Computed values

Within r²SCAN, a Ga atom (bonded to 4 O; 3.05 Å from the defect) at an O vacancy holding one H (charge +1; as H on metal; the missing O was bonded to 1 Ga and 2 Zn; nearest metals Ga at 1.7 Å, Zn at 2.0 Å, Ga at 3.0 Å, Zn at 3.1 Å and Ga at 3.7 Å) in InGaZnO4 (amorphous, low density, 5.53 g/cm³) (remark: not checked against measurements; a learned potential made the glass; without the cell's charged background, about 0.2 eV higher per unit of positive charge; with the core hole its sign may differ) is found to have a ΔE_B(Ga 1s, initial state) with respect to the pristine-film Ga average of -0.20 eV and an initial-state contribution to the Ga 1s binding energy shift, referenced to the same atom with no defect present of -0.07 eV.